Task: estimate the hybrid DFT (HSE06) result for Y(CN2)F [P21/m].
Answer: calculated lowest direct bandgap 4.56 eV and calculated energy gap including spin-orbit interaction 4.56 eV